When Y2TaRu5Si2 (P4/mbm) is calculated with r2SCAN meta-GGA, the absorption of a small sphere in water (400 to 700 nm) is 8.3 μm²/μm³ and the absorption of a small sphere in water (700 to 1350 nm) is 3.7 μm²/μm³.
When HfSi2 (Fddd) is calculated with r2SCAN meta-GGA, the absorption of a small sphere in water (400 to 700 nm) is 11 μm²/μm³ and the absorption of a small sphere in water (700 to 1350 nm) is 5.8 μm²/μm³.